Computed values

GGA-PBEsol run on perovskite SrTiO₃:Hf (1 Hf_Ti per 4 f.u.), P1 crystal, free of mechanical stress (remark: not checked against measurements) finished: lowest zone-center optical phonon (20-atom cell, no LO-TO splitting) = 30 cm-1, highest zone-center optical phonon (20-atom cell, no LO-TO splitting) = 828 cm-1
GGA-PBEsol run on rutile modification of TiO₂, Imma-symmetry film with +1% equibiaxial strain in the (110) plane (remark: not checked against measurements) finished: lowest zone-center optical phonon (24-atom cell, no LO-TO splitting) = 21 cm-1, highest zone-center optical phonon (24-atom cell, no LO-TO splitting) = 787 cm-1
GGA-PBEsol run on perovskite SrHfO₃:La,N (1 La_Sr + 1 N_O per 8 f.u.), most stable configuration found, stress-free, Pm symmetry (remark: not checked against measurements) finished: lowest zone-center optical phonon (40-atom cell, no LO-TO splitting) = 61 cm-1, highest zone-center optical phonon (40-atom cell, no LO-TO splitting) = 826 cm-1
GGA-PBEsol run on DyAlO₃ perovskite, orthorhombic Pnma, zero stress (remark: not checked against measurements) finished: lowest zone-center optical phonon (20-atom cell, no LO-TO splitting) = 99 cm-1, highest zone-center optical phonon (20-atom cell, no LO-TO splitting) = 721 cm-1
GGA-PBEsol run on LaLuO₃ perovskite, (001)-oriented film under 0% biaxial strain, Pnma phase (remark: not checked against measurements) finished: lowest zone-center optical phonon (20-atom cell, no LO-TO splitting) = 76 cm-1, highest zone-center optical phonon (20-atom cell, no LO-TO splitting) = 638 cm-1
GGA-PBEsol run on perovskite SrTiO₃:Ca (4 Ca_Sr per 8 f.u.), one quasi-random cell, (001) film at 0% biaxial strain, space group Pm (remark: not checked against measurements; for one orientation of the dopants) finished: lowest zone-center optical phonon (40-atom cell, no LO-TO splitting) = 42 cm-1, highest zone-center optical phonon (40-atom cell, no LO-TO splitting) = 816 cm-1
GGA-PBEsol run on rutile modification of TiO₂, (110) film strained 25% of the way to the lattice of MoO2, space group Imma (remark: not checked against measurements) finished: lowest zone-center optical phonon (24-atom cell, no LO-TO splitting) = 37 cm-1, highest zone-center optical phonon (24-atom cell, no LO-TO splitting) = 793 cm-1
GGA-PBEsol run on anatase TiO2 with 1 Zn for Ti and 1 interstitial Zn in 8 formula units, lowest arrangement found, stress-free, space group P1 (remark: not checked against measurements) finished: lowest zone-center optical phonon (25-atom cell, no LO-TO splitting) = 73 cm-1, highest zone-center optical phonon (25-atom cell, no LO-TO splitting) = 804 cm-1
GGA-PBEsol run on SrTiO₃–SrHfO₃ perovskite superlattice with (111) orientation, alternating 2 and 2 cation planes, zero stress, space group Pc (remark: not checked against measurements) finished: lowest zone-center optical phonon (40-atom cell, no LO-TO splitting) = 65 cm-1, highest zone-center optical phonon (40-atom cell, no LO-TO splitting) = 838 cm-1
GGA-PBEsol run on anatase TiO₂ supercell of 8 formula units with 2 La substituting for Ti and 2 F for O, most stable configuration found, cell and ions fully relaxed, P1̄ symmetry (remark: not checked against measurements; the anatase cell is partly reconstructed) finished: lowest zone-center optical phonon (24-atom cell, no LO-TO splitting) = 39 cm-1, highest zone-center optical phonon (24-atom cell, no LO-TO splitting) = 810 cm-1
GGA-PBEsol run on superlattice of alternating (001) layers of anatase TiO₂ and GeO₂, P4̄m2 symmetry, alternating blocks of 3 and 1 cation planes, mechanically free (remark: not checked against measurements) finished: lowest zone-center optical phonon (24-atom cell, no LO-TO splitting) = 67 cm-1, highest zone-center optical phonon (24-atom cell, no LO-TO splitting) = 825 cm-1
GGA-PBEsol run on rutile-type TiO₂ with 1 Y and 1 Ta substituted on the Ti sublattice per 8-formula-unit cell, most stable ordering identified (Cm), optimized at zero stress (remark: not checked against measurements) finished: lowest zone-center optical phonon (24-atom cell, no LO-TO splitting) = 24 cm-1, highest zone-center optical phonon (24-atom cell, no LO-TO splitting) = 831 cm-1
GGA-PBEsol run on rutile TiO₂ with 2 Ti replaced by Ga and 1 oxygen vacancy in a supercell of 8 formula units, (101) epilayer commensurately strained on RuO₂, most stable atomic arrangement identified, sp. gr. P1 (remark: not checked against measurements; for one orientation of the dopants) finished: lowest zone-center optical phonon (23-atom cell, no LO-TO splitting) = 66 cm-1, highest zone-center optical phonon (23-atom cell, no LO-TO splitting) = 842 cm-1
GGA-PBEsol run on anatase TiO₂:Ba (1 Ba replacing Ti, 1 O vacancy, 12-formula-unit cell), most favorable arrangement found, P1 symmetry, no external stress (remark: not checked against measurements; the anatase cell is partly reconstructed) finished: lowest zone-center optical phonon (35-atom cell, no LO-TO splitting) = 45 cm-1, highest zone-center optical phonon (35-atom cell, no LO-TO splitting) = 907 cm-1
GGA-PBEsol run on NdGaO₃ perovskite, orthorhombic Pnma, zero stress (remark: not checked against measurements) finished: lowest zone-center optical phonon (20-atom cell, no LO-TO splitting) = 93 cm-1, highest zone-center optical phonon (20-atom cell, no LO-TO splitting) = 668 cm-1
GGA-PBEsol run on TiO₂ (rutile phase, 8-f.u. supercell, 1 Ti replaced with Zr), P1̄ film, (101) orientation, epitaxially clamped to IrO₂ (remark: not checked against measurements; for one orientation of the dopants) finished: lowest zone-center optical phonon (24-atom cell, no LO-TO splitting) = 27 cm-1, highest zone-center optical phonon (24-atom cell, no LO-TO splitting) = 826 cm-1
GGA-PBEsol run on perovskite CaTiO₃:Sn (3 Sn_Ti per 8 f.u.), single quasirandom supercell with P1 symmetry at zero stress (remark: not checked against measurements) finished: lowest zone-center optical phonon (40-atom cell, no LO-TO splitting) = 78 cm-1, highest zone-center optical phonon (40-atom cell, no LO-TO splitting) = 765 cm-1
GGA-PBEsol run on anatase TiO₂:Dy (2 Dy replacing Ti, 1 O vacancy, 8-formula-unit cell), most favorable arrangement found, P1 symmetry, no external stress (remark: not checked against measurements; the anatase cell is probably only metastable; the anatase cell is partly reconstructed) finished: lowest zone-center optical phonon (23-atom cell, no LO-TO splitting) = 59 cm-1, highest zone-center optical phonon (23-atom cell, no LO-TO splitting) = 911 cm-1
GGA-PBEsol run on SrTiO₃–SrSnO₃ perovskite superlattice with (111) orientation, C2/m symmetry, alternating blocks of 3 and 1 cation planes, mechanically free (remark: not checked against measurements; its symmetry isn't settled; a negative frequency is imaginary) finished: lowest zone-center optical phonon (40-atom cell, no LO-TO splitting) = -8 cm-1, highest zone-center optical phonon (40-atom cell, no LO-TO splitting) = 803 cm-1
GGA-PBEsol run on rutile TiO2 with 1 Al for Ti and 1 Ta for Ti in 16 formula units, lowest arrangement found, stress-free, space group Fmmm (remark: not checked against measurements) finished: lowest zone-center optical phonon (48-atom cell, no LO-TO splitting) = 49 cm-1, highest zone-center optical phonon (48-atom cell, no LO-TO splitting) = 811 cm-1
GGA-PBEsol run on anatase TiO2, (001) film clamped to the lattice of LaNiO3, space group I41/amd (remark: not checked against measurements) finished: lowest zone-center optical phonon (24-atom cell, no LO-TO splitting) = 66 cm-1, highest zone-center optical phonon (24-atom cell, no LO-TO splitting) = 794 cm-1
GGA-PBEsol run on perovskite NdAlO3, stress-free, space group Pnma (remark: not checked against measurements; functionals give different space groups) finished: lowest zone-center optical phonon (20-atom cell, no LO-TO splitting) = 33 cm-1, highest zone-center optical phonon (20-atom cell, no LO-TO splitting) = 756 cm-1
GGA-PBEsol run on perovskite SrZrO₃:Ba (6 Ba_Sr per 8 f.u.), one special quasirandom structure, stress-free, space group P21/m (remark: not checked against measurements) finished: lowest zone-center optical phonon (40-atom cell, no LO-TO splitting) = 38 cm-1, highest zone-center optical phonon (40-atom cell, no LO-TO splitting) = 786 cm-1
GGA-PBEsol run on SrTiO₃ perovskite, (001) film clamped to the lattice of SrNbO3, space group Ima2 (remark: not checked against measurements) finished: lowest zone-center optical phonon (20-atom cell, no LO-TO splitting) = 65 cm-1, highest zone-center optical phonon (20-atom cell, no LO-TO splitting) = 802 cm-1